Simulation summary

According to r2SCAN+rVV10, an isolated slab with 6 metal-atom layers built from bulk ferroelectric Pca21 ZrO2 in the (010) orientation (polar axis [001], Cl-substituted surfaces, 1 O per 27 Å² on each face exchanged for 2 Cl apiece) (remark: not checked against measurements) has an ECoN in cation layer 1 from the surface (mean of both sides) of 6.25, an ECoN in cation layer 2 from the surface (mean of both sides) of 6.8 and an ECoN in cation layer 3 from the surface (mean of both sides) of 6.8.
According to r2SCAN+rVV10, a vacuum-separated HfO2 (112) slab containing 8 cation planes and constructed from the tetragonal structure (space group P42/nmc) (indexed with a = 3.6 Å, b = 3.6 Å, c = 5.2 Å, 3 × (O → 2 F) per 36 Å² surface cell on each side) (remark: not checked against measurements; the film left that phase as it relaxed, and what it became depends on the search) has an ECoN in cation layer 1 from the surface (mean of both sides) of 5.7, an ECoN in cation layer 2 from the surface (mean of both sides) of 6.7, an ECoN in cation layer 3 from the surface (mean of both sides) of 6.7 and an ECoN in cation layer 4 from the surface (mean of both sides) of 6.0.
At the r2SCAN+rVV10 level, a free-standing (110) film of 3 cation layers cut from monoclinic (P21/c) Hf0.5Zr0.5O2 (Hf and Zr in alternate planes, bare) (remark: not checked against measurements; it may have no barrier to the lower form; only metastable) shows an effective CN in cation plane 1, counted from the surface of higher vacuum energy of 5.3, an effective CN in cation plane 2, counted from the surface of higher vacuum energy of 6.4 and an effective CN in cation plane 3, counted from the surface of higher vacuum energy of 4.5.